CaAg6Al6 in #12 was studied in r2SCAN meta-GGA, where its unit cell dimension a equals 10.81 angstrom, its b lattice parameter equals 9.054 angstrom and its c-axis lattice parameter equals 5.369 angstrom.
The point defect Zr_Hf in Hf2Mn3Ga in #166 (substituted fraction x = 1/8) was studied in r2SCAN meta-GGA, where its unit cell dimension a equals 4.882 angstrom, its c-axis lattice parameter equals 12.51 angstrom, its average distance from the dopant site to its 16 nearest neighbors equals 2.949 angstrom and its change in average atomic volume equals 0.268 %.
Within DFT (PBEsol), HfZr3Bi4 in #59 is found to have a unit cell dimension a of 5.567 angstrom, a b lattice parameter of 11.12 angstrom and a c-axis lattice parameter of 6.329 angstrom.
Within r2SCAN meta-GGA, the point defect Cu_Ni in HfNi2As2 in #164 (substituted fraction x = 1/12) is found to have a unit cell dimension a of 3.944 angstrom, a c-axis lattice parameter of 5.901 angstrom, an average distance from the dopant site to its 4 nearest neighbors of 2.364 angstrom and a change in average atomic volume of 0.509 %.
The point defect Sn_Al in Al2O3 in #60 (substituted fraction x = 1/16) was studied in HSE06 hybrid DFT, where its unit cell dimension a equals 7.071 angstrom, its b lattice parameter equals 4.846 angstrom, its c-axis lattice parameter equals 4.999 angstrom, its average distance from the dopant site to its 6 nearest neighbors equals 2.160 angstrom and its change in average atomic volume equals 3.521 %.
A Zn substitutional on B in silver tetracyanoborate in P-43m (site fraction 1/4) was studied in r2SCAN meta-GGA, where its unit cell dimension a equals 5.835 angstrom, its average distance from the dopant site to its 4 nearest neighbors equals 1.987 angstrom and its change in average atomic volume equals 4.816 %.
Al6P5Sb in #156 was studied in r2SCAN meta-GGA, where its unit cell dimension a equals 3.946 angstrom and its c-axis lattice parameter equals 19.41 angstrom.
Within r2SCAN meta-GGA, the point defect O_N (next to 1 Al, 1 Ge and 2 Mg) in MgAl2GeN4 in #6 (substituted fraction x = 1/16) is found to have a unit cell dimension a of 5.069 angstrom, a b lattice parameter of 3.185 angstrom, a c-axis lattice parameter of 5.536 angstrom, an average distance from the dopant site to its 4 nearest neighbors of 1.955 angstrom and a change in average atomic volume of 1.030 %.
The point defect Sb_P (8-fold site) in NiZrP2 in #129 (substituted fraction x = 1/16) was studied in r2SCAN meta-GGA, where its unit cell dimension a equals 3.632 angstrom, its c-axis lattice parameter equals 8.967 angstrom, its average distance from the dopant site to its 8 nearest neighbors equals 2.760 angstrom and its change in average atomic volume equals 2.321 %.
Within DFT (PBEsol), PbGe3SSe3 in #8 is found to have a unit cell dimension a of 13.47 angstrom, a b lattice parameter of 3.978 angstrom, a c-axis lattice parameter of 6.942 angstrom, a density of 6.287 g/cm3, an average nearest-neighbor distance ⟨dNN⟩ of 2.659 angstrom and a conventional unit-cell parameter β of 99.75 °.
Within r2SCAN meta-GGA, TaC in #194 is found to have a unit cell dimension a of 3.138 angstrom and a c-axis lattice parameter of 5.511 angstrom.
The point defect In_Mg in BaMgAg in #62 (substituted fraction x = 1/8) was studied in r2SCAN meta-GGA, where its unit cell dimension a equals 8.096 angstrom, its b lattice parameter equals 4.910 angstrom, its c-axis lattice parameter equals 9.236 angstrom, its average distance from the dopant site to its 4 nearest neighbors equals 3.066 angstrom and its change in average atomic volume equals -0.643 %.
The point defect Sb_Pd in PdNiGe in #129 (substituted fraction x = 1/8) was studied in r2SCAN meta-GGA, where its unit cell dimension a equals 3.720 angstrom, its c-axis lattice parameter equals 6.119 angstrom, its average distance from the dopant site to its 13 nearest neighbors equals 2.939 angstrom and its change in average atomic volume equals 4.572 %.
Within r2SCAN meta-GGA, Nb3MoRu in #63 is found to have a unit cell dimension a of 4.521 angstrom, a b lattice parameter of 16.23 angstrom, a c-axis lattice parameter of 4.517 angstrom, a density of 9.533 g/cm3, an average nearest-neighbor distance ⟨dNN⟩ of 2.753 angstrom and a shortest interatomic distance of 2.746 angstrom.
NaPdPS4 in #69 was studied in r2SCAN meta-GGA, where its unit cell dimension a equals 10.36 angstrom, its b lattice parameter equals 10.36 angstrom and its c-axis lattice parameter equals 12.35 angstrom.
Within r2SCAN meta-GGA, BaCuAs in #198 is found to have a unit cell dimension a of 6.702 angstrom.
gamma-MoC was studied in r2SCAN meta-GGA, where its unit cell dimension a equals 2.911 angstrom, its c-axis lattice parameter equals 2.817 angstrom, its density equals 8.671 g/cm3, its average nearest-neighbor distance ⟨dNN⟩ equals 2.193 angstrom and its mean Mo–neighbor distance (6 nearest neighbors) equals 2.193 angstrom. Experimentally, it has a = 2.9, c = 2.82 Å (γ, WC type, phase in sintered diamond-Mo composite, X-ray diffraction) and a density of 8.65 g/cm³ (γ, hexagonal).
Within r2SCAN meta-GGA, Sb substituting for As (9-fold site) in SrRh6As4 in P-6m2 (1 in 12) is found to have a unit cell dimension a of 7.282 angstrom, a c-axis lattice parameter of 3.852 angstrom, an average distance from the dopant site to its 9 nearest neighbors of 2.617 angstrom and a change in average atomic volume of 1.522 %.
Within DFT (PBEsol), the point defect Cl_Te in cinnabar-type CdTe (substituted fraction x = 1/12) is found to have a unit cell dimension a of 4.482 angstrom, a c-axis lattice parameter of 10.36 angstrom, an average distance from the dopant site to its 4 nearest neighbors of 2.860 angstrom and a change in average atomic volume of -0.218 %.
Within r2SCAN meta-GGA, HfMoGe in #157 is found to have a unit cell dimension a of 7.141 angstrom and a c-axis lattice parameter of 3.482 angstrom.
Within r2SCAN meta-GGA, the point defect Te_P (site 2 of 3) in Al5P3AsSb in #160 (substituted fraction x = 1/12) is found to have a unit cell dimension a of 4.024 angstrom, a c-axis lattice parameter of 49.12 angstrom, an average distance from the dopant site to its 4 nearest neighbors of 2.687 angstrom and a change in average atomic volume of 1.411 %.
The point defect Fe_Co (next to 8 Co and 4 Ni) in Co5Ni4 in #139 (substituted fraction x = 1/15) was studied in DFT (PBEsol), where its unit cell dimension a equals 7.348 angstrom, its c-axis lattice parameter equals 3.471 angstrom, its average distance from the dopant site to its 12 nearest neighbors equals 2.451 angstrom and its change in average atomic volume equals 0.315 %.
The point defect La_Ba (site 2 of 2) in Ba4TiRu3O12 in #166 (substituted fraction x = 1/8) was studied in r2SCAN meta-GGA, where its unit cell dimension a equals 5.712 angstrom, its c-axis lattice parameter equals 28.30 angstrom, its average distance from the dopant site to its 12 nearest neighbors equals 2.808 angstrom and its change in average atomic volume equals -1.057 %.
Within r2SCAN meta-GGA, ScAl2N3 in P3m1 is found to have a unit cell dimension a of 3.233 angstrom and a c-axis lattice parameter of 15.50 angstrom.